Simulation summary

| Formula | Space group | System | Functional | Remark | Result |
|---|---|---|---|---|---|
| InAsS4 | I-4 | Ru at the As position, 1 out of 5 | DFT-PBEsol | - | substitution energy E_sub 0.78 eV |
| Ag2HgGeTe4 | I-42m | (100) facet, 15.8 Å thick layer | DFT-PBEsol | - | EA 4.84 eV |
| L12 Fe3Pt | - | Pd at the Fe position, 1 out of 24 | DFT-r2SCAN | doubtful | M_tot per cell 70.77 μB |
| MgZn3S3Te | Pm | - | mBEEF | doubtful: it includes the strain energy of another functional's geometry | E_form -0.95 eV atom⁻¹ |
| CoPTe | Pca21 | (100) facet, 5.8 Å thick layer | DFT-r2SCAN | - | IP 4.81 eV |
| SnGe13 | Cm | neutral Ge vacancy (site 8 of 13), 42-atom cell | DFT-PBEsol | - | theoretical E_LUMO − E_HOMO 0.000 eV |
| InGa4Al | C2/m | (110) facet, 11.8 Å thick layer | DFT-r2SCAN | - | electron work function 4.42 eV |
| HfTiMoPd | P4mm | (110) facet, 4.6 Å thick layer | DFT-HSE06 | - | density of electronic states g(E) within roughly 0.2 eV on either side of the Fermi level 0.600 states/eV per atom |